First-principles data

r²SCAN + T-matrix and Boltzmann transport predicts that Te on C's site in 4H-SiC in P63mc (4H polytype, quasi-cubic (k) C site, neutral, averaged over directions) (remark: this method missed its lab check; rough, as it's largely extrapolated to long waves) has a lattice part of the thermal conductivity at room temperature with 1 × 10²¹ defects per cm³ of 44.1 W/(m K).